When orthorhombic FeCrB (Ima2) is calculated with r²SCAN, the unscreened plasma energy of free electrons is 2.22 eV, the least unscreened plasma energy over polarisations is 1.92 eV, the lowest plasmon is 23.11 eV, the sunlight absorbed by an opaque piece is 41 %, the daylight through a 10 nm film is 17 % and the width of hyperbolic range is 0.00 eV.